DFT results

- O-deficient, Al-doped monoclinic Hf0.25Zr0.75O2 (P21/c), 12.5% of cation sites holding Al and 3.12% of O sites empty for charge neutrality, fully relaxed, single Zr21Hf7Al4O62 SQS: HSE06 on r²SCAN+rVV10 geometries (remark: not checked against measurements) theoretical band gap (counting any defect levels) 5.3 eV
- ZrO2:La (Pca2₁, 6.25% cation-site substitution, 1.56% of O sites vacant for charge balance), in-plane lattice fixed to the polar phase's (001) plane at -1% biaxial strain, most stable orientation of this phase, one Zr30La2O63 special quasirandom structure: HSE06 on r²SCAN+rVV10 geometries (remark: not checked against measurements) theoretical band gap (counting any defect levels) 4.9 eV
- parallel bilayer of H-WTe2 on PtS2 in AbC AbA stacking, stacking listed bottom to top, anions in uppercase, layers strained to a common in-plane lattice constant: HSE06 on r²SCAN+rVV10 geometries (remark: not checked against measurements) theoretical band gap 0.9 eV
- perovskite SrHfO3 with 1 In for Hf and 1 Nb for Hf in 8 formula units, lowest arrangement found, stress-free, space group P-1: HSE06 on r²SCAN+rVV10 geometries (remark: not checked against measurements) theoretical band gap 4.3 eV
- ZnO:Na,Y (8.33 and 8.33 cat%, respectively), layered hexagonal structure with the layers fixed flat, fully relaxed, single Zn40Na4Y4O48 SQS: r²SCAN+rVV10 (remark: the same calculation in HSE06 missed its lab check) theoretical band gap (counting any defect levels) 1.4 eV
- La/P co-substituted Pca2₁ Hf0.5Zr0.5O2 (La on 3.12% of cation sites, P on 3.12% of cation sites), fully relaxed, single Hf15Zr15LaPO64 SQS: hybrid DFT (HSE06) (remark: not checked against measurements) theoretical band gap (counting any defect levels) 5.5 eV
- Be-substituted ZnO in the layered hexagonal phase, kept flat, with Be at 25% cation-site occupancy, epitaxially strained to the (0001) plane of the wurtzite phase at -2% biaxial strain, single Zn36Be12O48 SQS: r²SCAN+rVV10 (remark: the same calculation in HSE06 missed its lab check) theoretical band gap (counting any defect levels) 2.0 eV
- (Gd, F)-codoped ZrO2 in the antipolar Pbca structure (12.5% cation and 6.25% anion substitution, respectively), fully relaxed, single Zr28Gd4O60F4 SQS: HSE06 on r²SCAN+rVV10 geometries (remark: not checked against measurements; 4f levels left out) theoretical band gap (counting any defect levels) 5.4 eV
- a bilayer of α-In2Se3-type Al2Te3 (fourfold side down) on α-In2Se3-type Al2Te3 (fourfold side up) in AcBbA BaAcB stacking, sites lettered from the bottom, anions in capitals: DFT (LDA) (remark: not checked against measurements) theoretical band gap 0.7 eV
- ZrO2 (Pca2₁), film orientation (011), biaxial strain -2%, switching mode uniform, path with polar and spacer layers exchanged: HSE06 on r²SCAN+rVV10 geometries theoretical band gap (at the transition state) 5.8 eV
- polar orthorhombic (Pca21) Hf0.5Zr0.5O2 with Gd on 12.5% of the cation sites and F on 6.25% of the anion sites, stress-free, one quasi-random Hf14Zr14Gd4O60F4 cell, uniform polarization reversal with oxygen crossing the cation planes, through Pbcm: HSE06 on r²SCAN+rVV10 geometries (remark: 4f levels left out) theoretical band gap (at the transition state) 5.5 eV
- o-ZrO2 (Pca2₁, polar) with 1.56% of O sites vacant and uncompensated, (001)-oriented film under 0% in-plane biaxial strain, Zr32O63 cell, homogeneous polarization reversal in which the polar layers become spacers and the spacers become polar: HSE06 on r²SCAN+rVV10 geometries theoretical band gap (at the transition state) 2.3 eV
- antipolar o-ZrO2 (Pbca) with 6.25% Sr cation substitution compensated by 3.12% vacancies on the O sublattice, in-plane lattice fixed to the polar phase's (001) plane at +2% biaxial strain, most stable orientation of this phase, one Zr30Sr2O62 special quasirandom structure: DFT-PBEsol (remark: not checked against measurements) theoretical band gap (counting any defect levels) 3.7 eV
- ZrO2:Ba (Pca2₁, 6.25% cation-site substitution, 3.12% of O sites vacant for charge balance), (111) film, +2% biaxial strain, Zr30Ba2O62 SQS cell, homogeneous polarization switching via Pbcm with O crossing the cation planes: HSE06 on r²SCAN+rVV10 geometries (remark: the polar phase is strongly distorted) theoretical band gap (at the transition state) 4.8 eV
- polar orthorhombic (Pca21) HfO2 with Sr on 6.25% of the cation sites and compensating vacancies on 3.12% of the O sites, (001) film at -2% biaxial strain, one quasi-random Hf30Sr2O62 cell, uniform polarization reversal through the tetragonal structure: HSE06 on r²SCAN+rVV10 geometries (remark: the tetragonal structure is distorted) theoretical band gap (at the transition state) 5.3 eV
- silicon-doped, cation-deficient AlN, hexagonal BN-like polymorph with planarity enforced, 6.25% dopant and 2.08% compensating vacancies on cation sites, epitaxially strained to the (0001) plane of the wurtzite phase at -3% biaxial strain, single Al44Si3N48 SQS: DFT-PBEsol (remark: the same calculation in HSE06 missed its lab check) theoretical band gap (counting any defect levels) 3.3 eV
- antipolar o-HfO2 (Pbca) with 6.25% Y cation substitution compensated by 1.56% vacancies on the O sublattice, in-plane lattice fixed to the polar phase's (111) plane at +1% biaxial strain, most stable orientation of this phase, one Hf30Y2O63 special quasirandom structure: r²SCAN+rVV10 (remark: not checked against measurements) theoretical band gap (counting any defect levels) 4.4 eV
- perovskite CaTiO3 with 1 In for Ti and 1 interstitial H in 8 formula units, lowest arrangement found, stress-free, space group P1: HSE06 on r²SCAN+rVV10 geometries (remark: not checked against measurements) theoretical band gap 3.9 eV
- HfO2:Y (Pca2₁, 12.5% cation-site substitution, 3.12% of O sites vacant for charge balance), (111) layer biaxially strained by -2%, one Hf28Y4O62 quasirandom cell, no configurational averaging: r²SCAN+rVV10 (remark: not checked against measurements) theoretical band gap (counting any defect levels) 4.3 eV
- HfO2 in the polar orthorhombic (Pca2₁) phase with anion-site N (3.12%) and compensating vacancies on 1.56% of the O sites, Hf32O61N2 cell, energetically most favorable orientation of this phase when held to the polar phase's (001) plane at -2% equibiaxial strain: DFT (LDA) (remark: not checked against measurements) theoretical band gap (counting any defect levels) 3.4 eV
- Y/W co-substituted Pca2₁ Hf0.5Zr0.5O2 (Y on 6.25% of cation sites, W on 3.12% of cation sites), unstressed, one Zr15Hf14Y2WO64 SQS, uniform polarization inversion, SA-type oxygen displacement across the cation planes, Pbcm structure on the path: HSE06 on r²SCAN+rVV10 geometries theoretical band gap (at the transition state) 3.9 eV
- zinc blende Al0.75Sc0.25N with compensating vacancies on 2.08% of the cation sites and compensating vacancies on 2.08% of the N sites, stress-free, one quasi-random Al35Sc12N47 cell: HSE06 on r²SCAN+rVV10 geometries (remark: this method missed its lab check) theoretical band gap (counting any defect levels) 1.6 eV
- antipolar o-HfO2 (Pbca) with 6.25% Er cation substitution compensated by 1.56% vacancies on the O sublattice, in-plane lattice fixed to the polar phase's (111) plane at 0% biaxial strain, most stable orientation of this phase, one Hf30Er2O63 special quasirandom structure: HSE06 on r²SCAN+rVV10 geometries (remark: not checked against measurements; 4f levels left out) theoretical band gap (counting any defect levels) 5.5 eV
- hafnium-doped, cation-deficient Al0.75Sc0.25N, hexagonal BN-like polymorph with planarity enforced, 6.25% dopant and 2.08% compensating vacancies on cation sites, epitaxially strained to the (0001) plane of the wurtzite phase at 0% biaxial strain, single Al32Sc12Hf3N48 SQS: DFT-PBEsol (remark: the same calculation in HSE06 missed its lab check) theoretical band gap (counting any defect levels) 1.5 eV
- rocksalt-structured Al0.75Sc0.25N with 4.17% of its cation sites taken by Ca and 4.17% by Hf, fully relaxed, single Al32Sc12Hf2Ca2N48 SQS: HSE06 on r²SCAN+rVV10 geometries (remark: this method missed its lab check) theoretical band gap (counting any defect levels) 2.5 eV
- polar orthorhombic (Pca21) Hf0.5Zr0.5O2 with Ba on 3.12% of the cation sites and compensating vacancies on 1.56% of the O sites, clamped to the polar phase's (111) plane at -3% biaxial strain, in its own lowest orientation, one quasi-random Zr16Hf15BaO63 cell: DFT-PBEsol (remark: not checked against measurements) theoretical band gap (counting any defect levels) 3.8 eV
- anatase TiO2 with 2 W for Ti and 1 Ti vacancy in 16 formula units, lowest arrangement found, stress-free, space group C2: DD-PBE0 on r²SCAN+rVV10 geometries (remark: not checked against measurements) theoretical band gap 3.3 eV
- HfO2 (Pca2₁), in-plane cell vectors of the polar phase's (101) plane scaled by +3% biaxial strain, own orientation of lowest energy: HSE06 on r²SCAN+rVV10 geometries (remark: not checked against measurements) theoretical band gap 6.0 eV
- Ti-substituted Pca2₁ Hf0.25Zr0.75O2, 3.12% of cation sites, σ = 0, Zr24Hf7TiO64 SQS (one configuration), lowest path found for P reversal of 32 f.u., no constraint on the path: HSE06 on r²SCAN+rVV10 geometries theoretical band gap (at the transition state) 5.0 eV
- Hf0.5Zr0.5O2 (polar orthorhombic, Pca2_1) with Sr on 3.12% of cation sites and O-site vacancies of which 1.56% of O sites are compensating and 1.56% uncompensated, fully relaxed, single Zr16Hf15SrO62 SQS: hybrid DFT (HSE06) (remark: not checked against measurements) theoretical band gap (counting any defect levels) 2.3 eV
- La/P co-substituted Pca2₁ HfO2 (La on 3.12% of cation sites, P on 3.12% of cation sites), fully relaxed, single Hf30LaPO64 SQS: HSE06 on r²SCAN+rVV10 geometries (remark: not checked against measurements) theoretical band gap (counting any defect levels) 5.8 eV
- zinc blende AlN with Be on 16.7% of the cation sites and Si on 16.7% of the cation sites, stress-free, one quasi-random Al32Be8Si8N48 cell: HSE06 on r²SCAN+rVV10 geometries (remark: this method missed its lab check) theoretical band gap (counting any defect levels) 4.0 eV